Computed values

La7Y24GaO48 (R-3); HSE06; net magnetization: 0.0 μ_B/atom
Sc2Ti2O7 (C2/m), (13-1) surface; r²SCAN+rVV10; surface formation energy: 1.3 J m⁻²
Zn2GeS4 (I-42m); r2SCAN; density: 3.70 g/cm^3; E_compound − E_competing phases: 7 meV/atom; crystal binding energy relative to isolated atoms: 3.39 eV/atom
ordered In0.5Al0.5P (P-4m2), Pt_Al; the study of a defect (r²SCAN, against HSE06's band edges); defect formation energy at mid-gap under the most favorable growth conditions: 2.40 eV
AgAlTeS (I2_12_12_1); HSE06; calculated smallest direct gap: 2.12 eV; calculated SOC-corrected band gap: 1.90 eV
Hf2TiN3 (I4/mmm), (001) surface; PBEsol; surface formation energy: 1.3 J m⁻²
TlAg16Ga7Al8S32 (I-4); r²SCANh; net magnetization: 0.0 μ_B/atom
LiGeTaO5 (C2/c); r2SCAN; density: 5.62 g/cm^3; E_compound − E_competing phases: 13 meV/atom; crystal binding energy relative to isolated atoms: 5.93 eV/atom
Ba7FeTi20O36 (Cm); r²SCAN+U; net magnetization: 0.0 μ_B/atom
Mg2Rh5SiB2 (P4/mbm); r2SCAN; volume per atom: 12 Å³ per atom
Dy2MgSnO6 (P21/c), neutral O vacancy, O-rich; r2SCAN; defect formation enthalpy ΔHf: 5.2 eV
CuHg2Te3 (Imm2), (011) surface; r²SCAN+rVV10; surface formation energy: 0.3 J m⁻²
WGeAs (C2/m); LDA; K0: 174 GPa
FeCoSn2 (P2/m); r2SCAN; K0: 107 GPa
β-NiZn (Pm-3m); r2SCAN; lowest formation energy of an AB + BA antisite defect pair: 1.12 eV
PtHf6Mo11O48 (Cm); HSE06; calculated smallest direct gap: 2.82 eV